Ho₂O₂Se (P3̄m1, no. 164)
functional: r²SCAN shifted to the HSE06 gap
real part of the refractive index at 589 nm with the electric field perpendicular to c: 2.30
c-axis refractive index at 589 nm: 2.34

C₂H₇K₂NO₁₃V₂ (P1̄, no. 2)
functional: r²SCAN+U+rVV10 shifted to the HSE06 gap
n(589 nm) at 56° from the b axis: 1.74
refractive index at 589 nm approximately along c*: 1.77
principal refractive index at 589 nm (32° from a): 1.84

BiOS (I4/mmm, no. 139)
functional: r²SCAN+rVV10 shifted to the HSE06 gap
real part of the refractive index at 589 nm with the electric field perpendicular to c: 3.62
c-axis refractive index at 589 nm: 3.08

HfCl₂F₂ (P2/c, no. 13)
functional: r²SCAN+rVV10 shifted to the HSE06 gap
refractive index (589 nm, 34° from c): 1.59
n_b(589 nm): 1.71
principal refractive index at 589 nm (42° from a): 1.80